Calculated properties

## trigonal Ru3Rh2Ag (P3m1)
DFT-PBEsol results
atomic volume: 14 Å3/atom

## trigonal In3BN3P (P3m1), +1% biaxial strain in the (11-20) plane
DFT (r2SCAN) results
atomic volume: 15 Å3/atom

## orthorhombic Sn2GeSi5 (Cmm2)
DFT (LDA) results
shear modulus (VRH average): 50.25 GPa
E_Hill: 123.9 GPa
isotropic Poisson ratio (VRH): 0.232
empirical-model Hv: 7.588 GPa
longitudinal sound velocity vl (polycrystalline): 5.926 km/s

## tetragonal LiAgGa2Te4 (I-4), +1.2% uniaxial strain along [110]
DFT-PBEsol results
remark: without LO-TO splitting
top zone-centre optical mode: 323 cm-1

## tetragonal NaZnBN2 (I-4m2)
DFT (r2SCAN) results
mean high-frequency relative permittivity: 3.621
long-wavelength refractive index n∞ averaged over polarisation directions: 1.903

## orthorhombic TiCuB (Cmcm), -2.25% biaxial strain in the (001) plane, other dimensions held
MACE-MPA-0 (machine-learned potential) results
E(ε) − E(0): 14.77 meV/atom
direction-averaged in-plane stress σip (positive for tension): -10.39 GPa

## CdGaSbTe (R3m)
PET-OMAD-S (machine-learned potential) results
wavenumber of the lowest-lying optical phonon at the Brillouin zone centre (negative if imaginary): 36.45 cm-1

## hexagonal YbHgSn (P6_3mc), +1% biaxial strain in the (0001) plane
DFT-PBEsol results
remark: without LO-TO splitting
top zone-centre optical mode: 136 cm-1

## tetragonal BaAuIn5 (P4/mmm)
AM05 results
atomic volume: 27 Å3/atom

## tetragonal CoNiZn2 (P4/mmm)
optB88-vdW results
density of states within about 0.2 eV of the Fermi energy: 0.620 states/eV per atom
average Fermi velocity: 3.032 10⁵ m/s

## B5P2As2Sb (R3m)
DFT (r2SCAN) results
CBM effective mass: 0.30 m₀

## wurtzite magnesium telluride, at 1 GPa
sX-LDA results
computed direct band gap: 3.183 eV
lab value: MgTe (β, wurtzite, P63mc) at ambient pressure: band gap = 3.49 eV (direct)

## orthorhombic Ba2SrNa (Cmmm)
DFT-PBEsol results
remark: doubtful: it relaxed to a cell whose proportions differ from the given one's by over 8%; without LO-TO splitting
top zone-centre optical mode: 119 cm-1

## PdRh3Co6 (Amm2)
DFT-PBEsol results
heat of formation: 0.1 eV atom⁻¹

## hexagonal ZrCuGe (P6_3/mmc)
hybrid DFT (HSE06) results
wavenumber of the lowest-lying optical phonon at the Brillouin zone centre (negative if imaginary): 72.53 cm-1

## YMg3Pt4Sb4 (P-43m)
TPSS results
remark: doubtful: it includes the strain energy of another functional's geometry
heat of formation: -0.8 eV atom⁻¹

## monoclinic CuNi5B6 (Cm)
DFT (r2SCAN) results
density: 6.620 g/cc
nearest-neighbor distance averaged over all atoms: 1.899 Å
unit-cell parameter a: 4.806 Å
unit cell dimension b: 8.312 Å
unit cell dimension c: 5.535 Å
lattice parameter β (conventional cell): 106.8 deg

## trigonal HfTi2ZrN4 (P3m1)
DFT (r2SCAN) results
heat of formation: -1.8 eV atom⁻¹

## tetragonal Zr3HfCN3 (P4mm)
r2SCAN+SOC results
density of states within about 0.2 eV of the Fermi energy: 0.303 states/eV per atom

## rhombohedral CdGaAsS (R3m)
rSCAN results
remark: doubtful: it includes the strain energy of another functional's geometry
heat of formation: -0.6 eV atom⁻¹

## monoclinic CsInSe2 (C2/c)
DFT-PBEsol results
static k value: 10

## monoclinic SiGeN2O (P2_1)
DFT-PBEsol results
atomic volume: 13 Å3/atom

## rhombohedral Ni5Al2 (R-3m)
DFT (r2SCAN) results
atomic volume: 11 Å3/atom

## orthorhombic HfNbTa2Ge2 (Cmcm)
GAM results
density of states within about 0.4 eV of the Fermi energy: 0.472 states/eV per atom